Simulation summary

Q: What does PBE0 give for perovskite YTiO3 (Pnma)?
A: The energy of formation is -3.45 eV per atom.

Q: What does PBEsol give for SrGa2S4 (Fddd)?
A: The energy of formation is -1.20 eV per atom.

Q: What does HSE06 give for double perovskite strontium yttrium niobate?
A: The energy of formation is -3.21 eV per atom.

Task: estimate the r2SCAN result for 2H-tungsten diselenide.
Answer: energy of formation -0.61 eV per atom
Experimentally, it has a formation enthalpy of -190.2 kJ/mol (298.15 K, third-law evaluation of vapour pressures at 1173-1423 K, uncertainty 10 kJ/mol, Knudsen effusion).